First-principles data

Within HSE06 hybrid DFT, CaNaO₄Pa in Imma, #74 is found to have a theoretical lowest direct bandgap of 5.40 eV, a theoretical E_g (with SOC) of 5.10 eV and a theoretical direct band gap with SOC of 5.20 eV.

Within HSE06 hybrid DFT, ordered Cs₀.₅Rb₀.₅Au in Amm2, #38 is found to have a theoretical lowest direct bandgap of 0.32 eV, a theoretical E_g (with SOC) of 0.23 eV and a theoretical direct band gap with SOC of 0.32 eV.

GaO₃Sc in Pnma, #62 was studied in HSE06 hybrid DFT, where its theoretical lowest direct bandgap equals 6.22 eV and its theoretical E_g (with SOC) equals 6.22 eV.

I₆SbYb in C2, #5 was studied in HSE06 hybrid DFT, where its theoretical lowest direct bandgap equals 0.89 eV.

Within HSE06 hybrid DFT, Tl2WBr4Cl2 in C2/m is found to have a theoretical lowest direct bandgap of 1.37 eV.

Within GW (G0W0 from r2SCAN), AgMgO₄V in Pnma, #62 is found to have a theoretical lowest direct bandgap of 4.20 eV, a Z factor at the valence band edge of 0.74, a Z_CBM of 0.76, a theoretical E_g (with SOC) of 4.02 eV and a theoretical direct band gap with SOC of 4.17 eV.

Rb4Au2IBr in P2/m was studied in HSE06 hybrid DFT, where its theoretical lowest direct bandgap equals 3.39 eV, its theoretical E_g (with SOC) equals 3.34 eV and its theoretical direct band gap with SOC equals 3.34 eV.

C₁₂H₉N₃O₂S in P1̄, #2 was studied in HSE06 hybrid DFT, where its theoretical lowest direct bandgap equals 3.18 eV and its theoretical E_g (with SOC) equals 3.18 eV.

layered FeHLiO₅S was studied in HSE06 hybrid DFT, where its theoretical lowest direct bandgap equals 4.23 eV.

Within HSE06 hybrid DFT, BrCs₂I₅Nb in I4mm, #107 is found to have a theoretical lowest direct bandgap of 1.33 eV.

ordered Cs₁.₅Na₁.₅Bi in P3m1, #156 was studied in HSE06 hybrid DFT, where its theoretical lowest direct bandgap equals 0.31 eV and its theoretical E_g (with SOC) equals 0.00 eV.

Within r2SCAN meta-GGA, CoIrSb₆ in C2/m, #12 is found to have a theoretical lowest direct bandgap of 0.10 eV and a theoretical E_g (with SOC) of 0.11 eV.

Cl₆KMgPb in P3̄1c, #163 was studied in r2SCAN+rVV10, where its theoretical lowest direct bandgap equals 0.37 eV and its theoretical E_g (with SOC) equals 0.33 eV.

Within HSE06 hybrid DFT, O₈P₂SnV in P2₁/m, #11 is found to have a theoretical lowest direct bandgap of 1.41 eV and a theoretical E_g (with SOC) of 1.41 eV.

Within HSE06 hybrid DFT, Pb(SH)Br in C2/m is found to have a theoretical lowest direct bandgap of 3.10 eV, a theoretical E_g (with SOC) of 2.54 eV and a theoretical direct band gap with SOC of 2.76 eV.

Within r2SCAN+rVV10, InAl4Sb5 in Imm2 is found to have a theoretical lowest direct bandgap of 1.35 eV and a theoretical E_g (with SOC) of 1.11 eV.